Computed values

Within r2SCAN on HSE06 geometries, a Ca dopant on a Zr site complexed with an O-site vacancy (Ca_{Zr}–V_{O}) in monoclinic zirconium dioxide (space group No. 14) (charge -1, spin 1/2, on the O site with 3 Zr at a mean 2.09 Å, about C1 symmetry, nucleus: Zr with 6 O at 2.05 to 2.27 Å, 3.48 Å from the atom with the most spin) (remark: hardly checked against measurements for such a metal; the orbital term is left out, and may be large; the isotropic part lacks core polarization; in a test radical the isotropic part was over 25% off the all-electron value) is found to have a ⁹¹Zr dipolar hyperfine term T (A∥ = a_iso + 2T) of -11.7 MHz.